1. tetragonal ZnSrCl₄ (space group I4₁/a): hybrid DFT (HSE06) calculated least direct gap 6.06 eV
2. tetragonal TiCu₄S₄ (space group I4̄2m): r²SCANh calculated least direct gap 2.57 eV, density 4.60 g/cm³